Simulation summary

| compound | space group | system | method | remark | result |
|---|---|---|---|---|---|
| decomposition of surface-bound CF₃C(O)O to surface-bound CF₂C(O)O and fluorine adatom on Rh(211) | - | - | harmonic transition-state theory on r2SCAN+rVV10//rev-vdW-DF2 | the same calculation in rev-vdW-DF2 missed its lab check on barriers; the energy of spin polarization is rev-vdW-DF2's; the slab's lower magnetic state isn't used | log10 of the forward rate constant in s⁻¹ (200 °C) -1.0; log10 of the forward rate constant in s⁻¹ (300 °C) 1.5; log10 of the forward rate constant in s⁻¹ (400 °C) 3.3; log10 of the backward rate constant in s⁻¹ (300 °C, per site at unit coverages) -2.9 |
| gas-phase ion-pair formation e⁻ + HfI(NMe2)3 → HfI(NMe2)2⁺ + NMe2⁻ + e⁻ | - | - | ωB97M-V//ωB97X-D3(BJ) | not checked against measurements | thermochemical threshold energy at 0 K 9.77 eV |
| gaseous InMe | - | - | ωB97M-V//PBE0-D3(BJ) | - | ground-state spin multiplicity 1 |
| gas-phase reaction GeH3(OH) → GeH2(OH) + H | - | - | a collision-limit estimate on r2SCAN-D4//PBE0-D3(BJ) | not checked against measurements | log10 of an upper bound on the high-pressure rate constant in s⁻¹ (200 °C) -19.9; log10 of an upper bound on the high-pressure rate constant in s⁻¹ (300 °C) -13.5; log10 of an upper bound on the high-pressure rate constant in s⁻¹ (400 °C) -9.0 |
| α-SnO | P4/nmm | interstitial Na | DFT-HSE06 | a lower state may be missing; this method missed its lab check | highest stable charge 1 e; lowest stable charge 0.00 e |
| HMe-amd adsorbed on Si-terminated CoSi2(111) | - | HMe-amd: N,N'-dimethylacetamidine | detailed balance with unit sticking on r2SCAN+rVV10//rev-vdW-DF2 | the same calculation in rev-vdW-DF2 missed its lab check on binding energies | log10 of the desorption rate constant in s⁻¹ (200 °C) 0.3; log10 of the desorption rate constant in s⁻¹ (300 °C) 3.4; log10 of the desorption rate constant in s⁻¹ (400 °C) 5.5 |
| amorphous SiO2 with 4.1 OH per nm² | - | reaction O-H* + RuCp2 → O-Ru(C5H5)* + CpH (RuCp2 = bis(cyclopentadienyl)ruthenium) at a full inhibitor layer of acetic acid (bound by AcOH + OH* → C2H3O2* + H2O; 3.4 per nm²), less one molecule per cell,, 1.45 nm² cell, gas at 10 Pa | transition-state theory on optB88-vdW//r2SCAN+rVV10 | not checked against measurements; one patch of a glass that a learned potential made; the slab has a lower form; with estimated vibrations | Arrhenius activation energy of the reaction from the adsorbed state (250 °C) 2.06 eV; log10 of the rate constant of the reaction from the adsorbed state in s⁻¹ (250 °C) -8.3; log10 of the reverse rate constant in s⁻¹ (250 °C) 3.4; Arrhenius activation energy of desorption of the gaseous product (250 °C) 1.17 eV; log10 of the rate constant of desorption of the gaseous product in s⁻¹ (250 °C) 6.7; log10 of the reaction probability per collision (250 °C) -17.7 |
| h-BN | P63/mmc | vacancy of B next to interstitial H, at the measured lattice, charge 0, Cs symmetry | DFT-HSE06 | - | bond length H-N (at the defect) 1.015 Å; distance H···N (to the nearest acceptor that the defect's H faces) 1.955 Å |
| a-Si₃N₄ surface bearing 4.3 NH₂ groups and 4.3 NH groups per nm² | - | Mo(CO)6 adsorbed on a full inhibitor layer of pivalic acid (bound by tBuCOOH + NH2* → C5H9O2* + NH3; 3.4 per nm²), A = 1.16 nm², P = 10 Pa | transition-state theory on rev-vdW-DF2//r2SCAN+rVV10 | not checked against measurements; one patch of a glass that a learned potential made; the slab has a lower form; with estimated vibrations | log10 of the equilibrium fractional coverage by the intact molecule, ignoring reactions (250 °C) -10.4 |
| amorphous Ga2O3 | - | O atom (neighbours Ga at 1.86 Å (which has 3 O), Ga at 1.89 Å (4 O), Ga at 2.05 Å (5 O); 1.7 Å from the defect) at an O vacancy (charge +1; the missing O was bonded to 3 Ga; nearest metals Ga at 1.7 Å, Ga at 1.7 Å, Ga at 1.8 Å, Ga at 3.7 Å and Ga at 3.7 Å) | DFT-r2SCAN | a learned potential made the glass; this form is never the stable one in HSE06 | net s spin on the atom (in its PAW sphere) 0.008 electrons; net p spin on the atom (in its PAW sphere) 0.076 electrons |
| interstitial hydrogen in amorphous indium gallium zinc oxide (In:Ga:Zn = 1:3:6) | - | total charge 0, r(H–Zn)₁ = 1.74 Å, r(H–Zn)₂ = 1.75 Å, r(H···O) = 2.42 Å to the nearest O | DFT-r2SCAN | a learned potential made the glass | Bader charge of H -0.23 e |
| P21/c Hf₀.₅Zr₀.₅O₂ with 3.12% of the cations replaced by Ba, charge-balanced by O vacancies at 1.56% site concentration | - | coherent with the (001) plane of the polar phase at +3% biaxial strain, in its own most stable orientation, one SQS supercell (Zr₁₆Hf₁₅BaO₆₃) | DFT-PBEsol | not checked against measurements | mean static permittivity (at fixed strain) 20.3; static permittivity normal to the film (at fixed strain, with its long axis in the film's plane and its twofold axis in the film's plane) 22.0; mean optical permittivity 5.09; lowest principal static permittivity (at fixed strain) 17.4; middle principal static permittivity (at fixed strain) 21.4; highest principal static permittivity (at fixed strain) 22.1 |
| an interstitial O2 molecule in amorphous In-Ga-Zn oxide (In:Ga:Zn = 5:1:3) | - | charge -2, as a peroxide ion, with O bonded to In at 2.29 Å, Ga at 2.32 Å, In at 2.52 Å, and O bonded to Zn at 2.13 Å, In at 2.19 Å | DFT-r2SCAN | a learned potential made the glass | O-O bond length 1.486 Å; highest harmonic wavenumber of the defect's atoms, with the host held 844 cm-1; mean Bader charge of that O -0.70 e |
| amorphous indium gallium zinc oxide with an atomic ratio of In:Ga:Zn = 4:2:3 | - | O atom (of a hydroxyl; neighbours Zn at 1.93 Å (which has 4 O), Zn at 2.02 Å (5 O), Zn at 2.38 Å (5 O); H at 0.971 Å; 0.97 Å from the defect) at interstitial H (charge -1; as a hydroxyl; nearest metals Zn at 2.4 Å, Zn at 2.4 Å, Ga at 2.5 Å, Zn at 2.6 Å and Ga at 2.8 Å) | r2SCAN ΔSCF | a learned potential made the glass; it may ionize in a larger cell; metals trap two of the electrons, and in HSE06 such forms are almost never as stable as charge +1; without the cell's charged background, about 0.2 eV higher per unit of positive charge | core-level O 1s binding-energy shift (relative to its element's mean in the defect-free film) 1.04 eV |
| amorphous In-Ga-O with In:Ga = 2:1 | - | O atom (bonded to 4 In; 3.06 Å from the defect) at interstitial H (charge -1; as a hydroxyl; nearest metals In at 2.4 Å, In at 2.6 Å, In at 2.7 Å, In at 2.8 Å and Ga at 3.1 Å) | HSE06 on r2SCAN geometries | such values missed their lab check; a learned potential made the glass; metals trap two of the electrons, and in HSE06 such forms are almost never as stable as charge +1 | quadrupole coupling C_Q of ¹⁷O -2.69 MHz |
| Co(0001) with adsorbed H₂O | - | - | detailed balance with unit sticking on rev-vdW-DF2 | this method missed its lab check on binding energies | log10 of the desorption rate constant in s⁻¹ (200 °C) 10.8; log10 of the desorption rate constant in s⁻¹ (300 °C) 11.4; log10 of the desorption rate constant in s⁻¹ (400 °C) 11.8 |